According to DFT-PBEsol, TaNb2C [P63/mmc] has a ΔH_f of -0.27 eV/atom.
At the DFT-PBEsol level, CaAuF5 [P-1] shows a ΔH_f of -2.27 eV/atom.
At the DFT-r2SCAN level, the rubidium cadmium tin bromide Rb2CdSnBr6 [R3] shows a ΔH_f of -1.48 eV/atom.
At the DFT-PBEsol level, the cesium lithium chloride CsLiCl2 [P4/nmm] shows a ΔH_f of -1.95 eV/atom.
According to DFT (LDA), La2Ge2Se [R-3m] has a ΔH_f of -1.27 eV/atom.
At the SCAN+rVV10 level, the silver lanthanum silicide Ag2LaSi2 [P4/mmm] shows a ΔH_f of -0.44 eV/atom.
According to DFT (LDA), the Cu-Ni-Sn compound CuNiSn [P4/nmm] (remark: doubtful: it includes the strain energy of another functional's geometry) has a ΔH_f of -0.05 eV/atom.
According to DFT-PBEsol, IrNi2GaB [P4/mmm] has a ΔH_f of -0.20 eV/atom.
According to PBEsol+D3, Mg6Te5S [Pm] (remark: doubtful: it includes the strain energy of another functional's geometry) has a ΔH_f of -0.89 eV/atom.
At the DFT-HSE06 level, the Ca-Pd-Au compound Ca8Pd3Au [P422] shows a ΔH_f of -0.56 eV/atom.
According to DFT-HSE06, the rubidium lead iridium hydride RbPbIrH6 [F-43m] has a ΔH_f of -0.16 eV/atom.
According to PET-OMat-S (machine-learned potential), the platinum palladium silver silicide PtPdAgSi [P4mm] has a ΔH_f of -0.39 eV/atom.
At the DFT-PBEsol level, the platinum aluminum silicide PtAl4Si [R-3m] shows a ΔH_f of -0.45 eV/atom.
At the DFT (LDA) level, the zirconium tantalum silicide ZrTaSi [P-62m] shows a ΔH_f of -0.68 eV/atom.
According to DFT-PBEsol, Zn4Se3Te [Cm] has a ΔH_f of -0.58 eV/atom.
According to DFT-HSE06, the Sc-Zr-Ni-Ga compound ScZrNi4Ga2 [P-6m2] has a ΔH_f of -0.61 eV/atom.